| formula | theory | remark | formation energy [eV/atom] |
|---|---|---|---|
| amorphous silicon tantalum oxide (Ta/(Si+Ta) = 0.16) | DFT-r2SCAN | a learned potential made the glass | -2.900 |
| amorphous Al47Y41Si12 oxide | DFT-r2SCAN | a learned potential made the glass | -3.385 |
| a-Ge–As–Te–S (14 at.% Ge, 45 at.% As, 17.6 at.% Te and 23.4 at.% S) | r2SCAN+D3 | a learned potential made the glass | 0.004 |
| amorphous Ge36Si14Te50 | r2SCAN+D3 | a learned potential made the glass | 0.065 |
| amorphous Si57Mg32Sc11 oxide | DFT-r2SCAN | a learned potential made the glass | -3.003 |
| a-Ge–Te (32 at.% Ge and 68 at.% Te) | r2SCAN+D3 | a learned potential made the glass | 0.058 |
| a-Ge–As–Te (13 at.% Ge, 33 at.% As and 54 at.% Te) | r2SCAN+D3 | a learned potential made the glass | 0.089 |
| amorphous Si64Sc22La14 oxynitride with 27% N | DFT-r2SCAN | a learned potential made the glass | -2.656 |
| amorphous Si45Y26Mg20Ti9 oxide | DFT-r2SCAN | a learned potential made the glass | -3.177 |
| a-Si–As–Te (18 at.% Si, 12 at.% As and 70 at.% Te) | r2SCAN+D3 | a learned potential made the glass | 0.054 |
| a-Mg-Si-O-N (cation ratio Mg:Si = 59:41, N/(N+O) = 0.12) | DFT-r2SCAN | a learned potential made the glass | -2.661 |
| amorphous Sb23Ge13Se64 | r2SCAN+D3 | a learned potential made the glass | -0.190 |
| a-Ge–Se (32 at.% Ge and 68 at.% Se) | r2SCAN+D3 | a learned potential made the glass | -0.175 |
| a-LaAlSiO$_{x}$ (La:Al:Si = 52:36:12) | DFT-r2SCAN | a learned potential made the glass | -3.417 |
| a-SrAlScSiO$_{x}$ (Sr:Al:Sc:Si = 39:33:19:9) | DFT-r2SCAN | a learned potential made the glass | -3.269 |
| a-SiAlScTiO$_{x}$ (Si:Al:Sc:Ti = 52:19:19:10) | DFT-r2SCAN | a learned potential made the glass | -3.096 |